DFT results

r²SCAN, with faces that a learned potential relaxed and DFT didn't run on BaEuO₂ in R3̄m, No. 166 finished: 5 nm particle formation energy from slabs optimized with a machine learning potential rather than DFT = -2.780 eV/atom
r²SCAN, with faces that a learned potential relaxed and DFT didn't run on TmBO3 in C2/c finished: 5 nm particle formation energy from slabs optimized with a machine learning potential rather than DFT = -3.328 eV/atom
r²SCAN, with faces that a learned potential relaxed and DFT didn't run on Li₂O in Fm3̄m, No. 225 finished: 5 nm particle formation energy from slabs optimized with a machine learning potential rather than DFT = -1.934 eV/atom
r²SCAN, with faces that a learned potential relaxed and DFT didn't run on SrMgF₄ in Cmc2₁, No. 36 finished: 5 nm particle formation energy from slabs optimized with a machine learning potential rather than DFT = -3.937 eV/atom
r²SCAN, with faces that a learned potential relaxed and DFT didn't run on Eu₂YO₄Br in R3̄m, No. 166 finished: 5 nm particle formation energy from slabs optimized with a machine learning potential rather than DFT = -3.015 eV/atom
r²SCAN, with faces that a learned potential relaxed and DFT didn't run on Ir₅In₂GeB₂ in P4/mbm, No. 127 finished: 5 nm particle formation energy from slabs optimized with a machine learning potential rather than DFT = 0.000 eV/atom
r²SCAN, with faces that a learned potential relaxed and DFT didn't run on NdAl₃C₃ in P6₃/mmc, No. 194 finished: 5 nm particle formation energy from slabs optimized with a machine learning potential rather than DFT = -0.086 eV/atom
r²SCAN, with faces that a learned potential relaxed and DFT didn't run on InSnO₃F in P4₂/m, No. 84 finished: 5 nm particle formation energy from slabs optimized with a machine learning potential rather than DFT = -1.817 eV/atom